{"compound": "Ca2AgCuS4", "space_group": "C2/m, #12", "method": "PBEsol", "bulk modulus [GPa]": 56}
{"compound": "SrHgAsH", "space_group": "P3m1, #156", "method": "PBEsol", "bulk modulus [GPa]": 50}
{"compound": "YInGa", "space_group": "P3m1, #156", "method": "PBEsol", "bulk modulus [GPa]": 65}
{"compound": "Ti3Fe", "space_group": "Immm, #71", "method": "MACE-MPA-0 (machine-learned potential)", "bulk modulus [GPa]": 154}